DFT results

Mg2InSbO6 [R3, no. 146]; hybrid DFT (HSE06); net magnetic moment μ 0.00 μB per atom
olivine-type MgAl2S4; DFT (r2SCAN); mass density 2.55 g cm⁻³; E_compound − E_competing phases -31 meV/atom; cohesion energy 4.36 eV atom⁻¹
Mg2MnF6 [P-31m, no. 162]; r2SCAN+rVV10; shear modulus G 44 GPa; Young's modulus 115 GPa
BiScO3 [R3c, no. 161]; hybrid DFT (HSE06); net magnetic moment μ 0.00 μB per atom
MgCd2ZnSe4 (102) [I-42m, no. 121]; r2SCAN+rVV10; surface energy per unit area 0.53 J/m2
La10Bi8O27 [P1]; DFT (r2SCAN); ion-clamped dielectric constant (r²SCAN) 4.53
chalcopyrite AgGaS2 (110) [I-42d, no. 122]; the study of adsorption in HSE06+D4 (starting from r2SCAN+rVV10's structures); C* adsorption energy ΔE_ads (hybrid DFT, HSE06+D4) 4.92 eV
Zn2InSbO6 [R3]; r2SCAN+rVV10; formation energy per atom -1.74 eV atom⁻¹
A15 Mo3Pt (310); DFT (r2SCAN); surface energy per unit area 2.93 J/m2
Cu2HgSiTe3Se [Cm, no. 8]; r2SCAN+rVV10; mass density 6.49 g cm⁻³; E_compound − E_competing phases 23 meV/atom; cohesion energy 3.18 eV atom⁻¹
Cd4BeTe5 [I-4, no. 82]; the study of doping limits (r2SCAN+rVV10, against HSE06's band edges); EC − EF at the n-type doping limit 0.196 eV; p-type doping limit above the VBM -0.38 eV
Rb2NiAuO4 (010) [Amm2, no. 38]; DFT (r2SCAN); r2SCAN-calculated adsorption energy E_ads for H2O -0.86 eV; r2SCAN-calculated adsorption energy E_ads for NH3 -0.50 eV; ΔEad(H2O) − ΔEad(NH3) from DFT with r²SCAN -0.365 eV
NaBiF6 (01-12) [R-3, no. 148]; HSE06, as a correction to r2SCAN+rVV10; ionisation potential at the HSE06 level 11.82 eV; electron affinity χ of the lowest-energy surface calculated with HSE06 6.51 eV
VZnGa2 [P4/mmm, no. 123], without spin polarization; r2SCAN+rVV10; calculated band gap Eg 0.00 eV
Mn5Fe2 (110) [C2/c, no. 15]; DFT (r2SCAN); surface energy per unit area 1.88 J/m2
Zn2Sn2As3P (40-1) [C2, no. 5]; DFT (r2SCAN); surface energy per unit area 0.80 J/m2